Calculated properties

Compound & Symmetry & Theory & Result \\
\hline
Sr₂MnHfO₆ & I4/m, #87 & spin-polarised G0W0 from r2SCAN & margin from the conduction edge up to the lowest empty d level by G0W0 from r2SCAN 0.00 eV \\
HgHfSe₂ & P3̄m1, #164 & r2SCAN+rVV10 & energy of formation -1.13 eV per atom \\
Sc5NiSi2 & Amm2 & r2SCAN & theoretical band gap 0.00 eV \\
O3-potassium chromium disulfide & - & DFT (HSE06) & band gap of the HSE06 run from which G0W0 starts 2.48 eV \\
NH₄IO₃ & R3, #146 & r2SCAN+D4 & net moment 0.00 μB per atom \\
BaTeO2 & C2/m & HSEsol & volume 22.6 Å³ per atom \\
YPd₂Ge & Pnma, #62 & PBE & volume 18.6 Å³ per atom \\
defect stannite zinc selenogallate & I4̄2m, #121 & HSEsol & energy of formation -0.77 eV per atom \\